Calculated properties

* PbMgNiF6 [P-31c, No. 163]: r²SCAN+U largest spin moment within a sphere 1.75 μB
* SrLa2GaN [P4/mmm, No. 123]: r²SCAN+rVV10 permittivity at 633 nm (ε1) 1.8, permittivity at 633 nm (ε2) 19
* AgCrF6 [P-1, No. 2]: r²SCAN+U shear modulus 16.8 GPa, Young's modulus 42.6 GPa, Poisson ratio 0.27, density 4.41 g/cm³, hydrostatic bulk modulus 28.2 GPa, universal anisotropy index 5.4
* Pd5PtCu6 [Cmmm, No. 65]: r²SCAN volume 13.2 Å³/atom
* HfNbTe4 [C2/m]: HSE sizes of the largest moments within atomic spheres (Nb) 0.76 μB
* Ca2MgSbN [P4/mmm, No. 123]: r²SCAN field gradient Vzz (N) 3.65 ×10²¹ V/m², field gradient's asymmetry (N) 0.00, quadrupole coupling size (N) 1.81 MHz, highest NQR line (N) 1.35 MHz
* Fe3Ni3Pt2 [Pmmm, No. 47]: r²SCAN shear modulus 97.3 GPa, Young's modulus 253 GPa, Poisson ratio 0.30, density 12.2 g/cm³, hydrostatic bulk modulus 209 GPa, universal anisotropy index 0.75
* NpSn2F8 [C2/m, No. 12]: r²SCAN+rVV10 hole mass (along c) 2.7 m_e, hole mass (along b) 3.4 m_e
* Mg5AgAu2 [Pbam, No. 55]: r²SCAN states at Fermi level with spin-orbit coupling 0.29 per eV per atom
* Ir5PdAl6 [Cmmm, No. 65]: r²SCAN resistivity times mean free path along worst axis 28.1 ×10⁻¹⁶ Ω m²
* Ra2Os7O18 [P-1, No. 2]: r²SCAN electrons per atom (filled shells, Os 5d) 5.6, band centre from the Fermi level (filled shells, Os 5d) -4.33 eV, electrons per atom (filled shells, O 2p) 4.9, band centre from the Fermi level (filled shells, O 2p) -5.30 eV
* K3PuO4(OH)2·2H2O [P21/c]: r²SCAN elastic constant (C44) 10.0 GPa, elastic constant (C55) 20.1 GPa, elastic constant (C66) 11.3 GPa, elastic constant (C15) -2.8 GPa, elastic constant (C25) -0.7 GPa, elastic constant (C35) 4.0 GPa
* KLuTe2 [P63/mmc]: r²SCAN+rVV10 electron mass (in the ab plane) 0.41 m_e, electron mass (along c) 0.67 m_e
* FeIr3 [Imm2, No. 44]: r²SCAN + SOC magnetic anisotropy constant 5.74 MJ/m³, magnetic anisotropy energy 2.0 meV per magnetic atom
* K2BiPuO6 [Fm-3m]: r²SCAN sizes of spin moments (with spin-orbit coupling, Pu) 1.19 μB
* Y3PtAgAuIn3 [P-6, No. 174]: r²SCAN interband ε2 (0.5 eV) 19, interband ε2 (0.75 eV) 14, interband ε2 (1 eV) 35, interband ε2 (1.25 eV) 41, interband ε2 (1.5 eV) 30, interband ε2 (2 eV) 22
* NiIr5Ga4 [P4/mmm, No. 123]: r²SCAN states at the Fermi level per eV per atom of its element (Ni 3d) 1.02, states at the Fermi level per eV per atom of its element (Ir 5d) 0.35, states at the Fermi level per eV per atom of its element (Ga 4s) 0.029, states at the Fermi level per eV per atom of its element (Ga 4p) 0.053
* YMgAgAu [F-43m]: r²SCAN energy of formation -0.56 eV/atom
* Ca2PtCu2 [Immm, No. 71]: r²SCAN colour CIELAB (L*) 73, colour CIELAB (a*) 3, colour CIELAB (b*) 0.00, colour CIELAB (C*) 3
* Mg2Ga9Sn [P4/mmm, No. 123]: r²SCAN reflectance (450 nm) 90 %, reflectance (550 nm) 90 %, reflectance (633 nm) 90 %, reflectance (650 nm) 90 %
* Zr2V2C3 [C2/m, No. 12]: r²SCAN resistivity times mean free path along worst axis 18.5 ×10⁻¹⁶ Ω m²
* AcFe3(BO3)4 [R32, No. 155]: r²SCAN+U shifted to the HSE06 gap refractive index at long wavelengths 1.93, electronic permittivity 3.72, refractive index at 589 nm 1.98, birefringence at long wavelengths 0.083, birefringence at 589 nm 0.093, Abbe number 22
* ZnMnInS4 [Imma, No. 74]: r²SCAN mean Bader charge (Zn) 0.98 e, mean Bader charge (Mn) 1.37 e, mean Bader charge (In) 1.47 e, mean Bader charge (S) -0.95 e
* Hf3CPN [P-3m1, No. 164]: r²SCAN width of hyperbolic range 0.00 eV, mean interband ε2 from 800 to 2500 nm 40